DFT results

| Formula | Space group | Case | Method | Remark | Result |
|---|---|---|---|---|---|
| added Rh atom in a-Ta₃N₅ | - | in charge state +3, E_F = (E_VBM + E_CBM)/2, averaged over the most favourable site per cell | DD-PBE0 on r2SCAN geometries | not checked against measurements; a learned potential made the glass | solution energy (against a free Rh atom) -5.68 eV |
| ZrB₂ (zirconium diboride) | P6/mmm, no. 191 | oxygen trapped by the zirconium vacancy, oxygen absorbed from gaseous O₂ at a site bordered by 2 B, counting the cost of creating the vacancy by moving one Zr to its elemental phase | DFT (r2SCAN) | not checked against measurements | solution energy (without zero-point energy) 4.81 eV; solution energy (with zero-point energy) 4.86 eV |